## a regular Si-N bond near the interface of Si3N4 on Si(001), 1.8 Å into the amorphous Si3N4 from interface 1, total charge 0, reaction: among the atoms of Si-N + H2, a step that breaks H-H and forms Si-H, Si-H and N-H
DFT-HSE06 results
remark: one path at one site in one model; a more direct path may be much lower; not checked against measurements
ΔETS vs. neutral site + H2(g): 1.83 eV